- Pt5V in Cmmm, no. 65: BEEF-vdW net moment 0.14 μB per atom
- Mn2FePb in P4/mmm: DFT-LDA net moment 1.77 μB per atom
- AuNi2Pt3 in P4/mmm, no. 123, at 5 GPa: DFT (PBEsol) net moment 0.36 μB per atom
- CrRh2Sn in I4/mmm, no. 139: TM net moment 0.00 μB per atom
- CGd3Sc in Pm-3m, no. 221, on the lattice of Gd3ScO: HSE06 hybrid DFT (remark: doubtful) net moment 4.69 μB per atom
- alpha′-CoFe, +2.4% biaxial strain in the (110) plane, other dimensions held: rev-vdW-DF2 net moment 2.26 μB per atom [experiment: unstrained CoFe (ordered CsCl type, Pm-3m): saturation moment per atom 2.5 μB (298 K, atomically ordered, approximate value)]
- Fe3Si in Fm-3m, no. 225, -1.6% uniaxial strain along [001]: HSE06 hybrid DFT net moment 2.06 μB per atom [experiment: unstrained Fe3Si (D0_3, Fm-3m): saturation moment per atom 1.15 μB (polycrystal, 300 K, MPMS magnetometry)]
- NaRhF6 in R-3, -2.4% biaxial strain in the (0001) plane: r2SCAN+D3(BJ) net moment 0.25 μB per atom
- MoCo3 in Pm-3m: r2SCAN+SOC net moment 0.29 μB per atom
- As2BaCrCu in I-4m2, no. 119: DFT (PBEsol) net moment 0.59 μB per atom
- As2Fe2O7 in C2/m, no. 12: r2SCAN meta-GGA (remark: doubtful: it relaxed to a cell whose proportions differ from the given one's by over 8%) net moment 0.73 μB per atom
- NiGe in P63/mmc, on the lattice of NiSn: r2SCAN meta-GGA net moment 0.00 μB per atom